Simulation summary

M-phase (P21/c) ZrO<sub>2</sub> (001) film with 6 layers of metal ions and vacuum on both sides, 2×1, no adsorbates, 1 Be_Zr + 1 V_O / 54 Å², dopants in the outermost cation layer / one-shot HSE06 on r2SCAN+rVV10 orbitals and geometries (remark: not checked against measurements) / ΔE<sub>sol</sub> per Be, B4 BeO → m-ZrO<sub>2</sub>: 0.655 eV per Be